First-principles data

ωB97M-V/SMD//B3LYP-D4 with no outer waters run on reaction of [Ge(C3H2O4)(OH)4]²⁻ with C3H4O4 in water to give [Ge(C3H2O4)2(OH)2]²⁻ plus 2 H2O, ligand, in any protonation state: malonate (remark: not checked against measurements, and ωB97M-V/SMD's mean absolute error on binding constants is 9.3 log units) finished: common logarithm of the reaction equilibrium constant at 25 °C = 9.8, ΔG°_rxn(25 °C) = -56.1 kJ/mol
PBE0-D3(BJ)/SMD//B3LYP-D4 with no outer waters run on the aqueous equilibrium [Zr(OH)4(H2O)2] + C5H9NO4 ⇌ [Zr(C5H8NO4)(OH)3(H2O)] + 2 H2O, ligand, in any protonation state: L-glutamate (remark: not checked against measurements, and ωB97M-V/SMD's mean absolute error on binding constants is 9.3 log units) finished: common logarithm of the reaction equilibrium constant at 25 °C = 8.9
PBE0-D3(BJ)/SMD//B3LYP-D4 with no outer waters run on [Hf(OH)4(H2O)2](aq) + C6H6O(aq) = [Hf(C6H5O)(OH)3(H2O)2](aq) + H2O, ligand, in any protonation state: phenolate (remark: not checked against measurements, and ωB97M-V/SMD's mean absolute error on binding constants is 9.3 log units) finished: common logarithm of the reaction equilibrium constant at 25 °C = 1.5
ωB97M-V/SMD//B3LYP-D4 with 12 explicit outer waters run on the aqueous equilibrium [NbO(H3SiO4)(OH)2(H2O)2] + H4SiO4 ⇌ [NbO(H3SiO4)2(OH)(H2O)2] + H2O, ligand, in any protonation state: silicate (remark: not checked against measurements, and ωB97M-V/SMD's mean absolute error on binding constants is 2.5 log units) finished: common logarithm of the reaction equilibrium constant at 25 °C = 3.4, ΔG°_rxn(25 °C) = -19.4 kJ/mol
r2SCAN-D4/SMD//B3LYP-D4 with 12 explicit outer waters run on complexation of aqueous Pt(OH)4(H2O)2 by C2H8N2 to form Pt(C2H8N2)(OH)4 plus 2 H2O, ligand, in any protonation state: ethylenediamine (remark: not checked against measurements, and ωB97M-V/SMD's mean absolute error on binding constants is 2.5 log units; a structure keeps a stray imaginary mode) finished: common logarithm of the reaction equilibrium constant at 25 °C = 25.0
ωB97M-V/SMD//B3LYP-D4 with 12 explicit outer waters plus a DLPNO-CCSD(T) correction found without them run on [CrO2(OH)2](aq) + C4H6O6(aq) = [CrO2(C4H5O6)(OH)](aq) + H2O, ligand, in any protonation state: L-tartrate (remark: not checked against measurements, and ωB97M-V/SMD's mean absolute error on binding constants is 2.5 log units; a large T1 diagnostic; a species often fell apart among outer waters) finished: common logarithm of the reaction equilibrium constant at 25 °C = 2.9
r2SCAN-D4/SMD//B3LYP-D4 with no outer waters run on aqueous equilibrium [TaO(OH)4(H2O)]⁻ + C3H6O3 ⇌ [Ta(C3H4O3)(OH)4]⁻ + 2 H2O, ligand, in any protonation state: L-lactate (remark: not checked against measurements, and ωB97M-V/SMD's mean absolute error on binding constants is 9.3 log units) finished: common logarithm of the reaction equilibrium constant at 25 °C = 12.3
ωB97M-V/SMD//B3LYP-D4 with no outer waters run on the aqueous equilibrium [Sn(OH)6]²⁻ + C6H8O7 ⇌ [Sn(C6H5O7)(OH)3]²⁻ + 3 H2O, ligand, in any protonation state: citrate (remark: not checked against measurements, and ωB97M-V/SMD's mean absolute error on binding constants is 9.3 log units) finished: common logarithm of the reaction equilibrium constant at 25 °C = 25.4, ΔG°_rxn(25 °C) = -145.1 kJ/mol
ωB97M-V/SMD//B3LYP-D4 with 12 explicit outer waters plus a DLPNO-CCSD(T) correction found without them run on ligand-exchange equilibrium [Zr(OH)2(H2O)6]²⁺ + C2H6O2 ⇌ [Zr(C2H5O2)(OH)(H2O)5]²⁺ + 2 H2O in water, ligand, in any protonation state: ethylene glycol (remark: not checked against measurements, and ωB97M-V/SMD's mean absolute error on binding constants is 2.5 log units) finished: common logarithm of the reaction equilibrium constant at 25 °C = 1.7
r2SCAN-D4/SMD//B3LYP-D4 with no outer waters run on aqueous-phase conversion of [MoO2(C2H2O4)(C2O4)(OH)]⁻ to [MoO2(C2HO4)(C2H2O4)(C2O4)]⁻ by C2H2O4 with release of H2O, ligand, in any protonation state: oxalate (remark: not checked against measurements, and ωB97M-V/SMD's mean absolute error on binding constants is 9.3 log units) finished: common logarithm of the reaction equilibrium constant at 25 °C = -2.5
PBE0-D3(BJ)/SMD//B3LYP-D4 with no outer waters run on complexation of aqueous Zr(OH)4(H2O)2 by C6H15NO3 to form Zr(C6H12NO3)(OH)(H2O) plus 4 H2O, ligand, in any protonation state: triethanolamine (remark: not checked against measurements, and ωB97M-V/SMD's mean absolute error on binding constants is 9.3 log units) finished: common logarithm of the reaction equilibrium constant at 25 °C = 8.8
ωB97M-V/SMD//B3LYP-D4 with 12 explicit outer waters run on aqueous equilibrium [Hf(OH)4(H2O)2] + C4H4O4 + H2O ⇌ [Hf(C4H2O4)(OH)2(H2O)5], ligand, in any protonation state: maleate (remark: not checked against measurements, and ωB97M-V/SMD's mean absolute error on binding constants is 2.5 log units) finished: common logarithm of the reaction equilibrium constant at 25 °C = 9.8, ΔG°_rxn(25 °C) = -56.0 kJ/mol
PBE0-D3(BJ)/SMD//B3LYP-D4 with no outer waters run on addition of C2H4O2 to [AsO2(C2H3O2)(OH)]⁻ in water to give [AsO(C2H3O2)2(OH)2]⁻, ligand, in any protonation state: acetate (remark: not checked against measurements, and ωB97M-V/SMD's mean absolute error on binding constants is 9.3 log units) finished: common logarithm of the reaction equilibrium constant at 25 °C = -3.0
r2SCAN-D4/SMD//B3LYP-D4 with 12 explicit outer waters run on aqueous equilibrium [Ge(OH)5]⁻ + C2H4O3 ⇌ [Ge(C2H2O3)(OH)3]⁻ + 2 H2O, ligand, in any protonation state: glycolate (remark: not checked against measurements, and ωB97M-V/SMD's mean absolute error on binding constants is 2.5 log units) finished: common logarithm of the reaction equilibrium constant at 25 °C = 9.5
ωB97M-V/SMD//B3LYP-D4 with 12 explicit outer waters plus a DLPNO-CCSD(T) correction found without them run on aqueous equilibrium [Ge(OH)5]⁻ + C3H6O3 ⇌ [Ge(C3H4O3)(OH)3]⁻ + 2 H2O, ligand, in any protonation state: L-lactate (remark: not checked against measurements, and ωB97M-V/SMD's mean absolute error on binding constants is 2.5 log units) finished: common logarithm of the reaction equilibrium constant at 25 °C = 9.5
ωB97M-V/C-PCM//B3LYP-D4 with no outer waters run on complexation of aqueous Zr(OH)4(H2O)2 by C7H5NO4 to form Zr(C7H3NO4)(OH)2(H2O)2 plus 2 H2O, ligand, in any protonation state: dipicolinate (remark: not checked against measurements, and ωB97M-V/SMD's mean absolute error on binding constants is 9.3 log units) finished: common logarithm of the reaction equilibrium constant at 25 °C = 18.4